DFT results

Calculations on ZnMn$_3$O$_7$ (space group R$\bar{3}$) with r2SCAN+U yield an electron DOS mass m$_{de}$ of 3.2 m0, an effective density of states in the conduction band at 300 K of 1.4e+20 cm^-3, an energy separation to the next conduction band of the same spin of 0.07 eV, an absolute energy difference between the majority- and minority-spin conduction band edges of 0.64 eV, a hole effective mass m$_p$* of 8.8 m0 and a m$_h$* (DOS) of 8.1 m0. Calculations on Cs$_2$RbAsCl$_6$ (space group Fm$\bar{3}$m) with r2SCAN+rVV10 yield an electron DOS mass m$_{de}$ of 1.8 m0, an effective density of states in the conduction band at 300 K of 6.1e+19 cm^-3, a splitting between the lowest and second-lowest conduction bands of 0.34 eV, a hole effective mass m$_p$* of 1.5 m0, a m$_h$* (DOS) of 3.5 m0 and an effective density of states for holes at T = 300 K of 1.6e+20 cm^-3.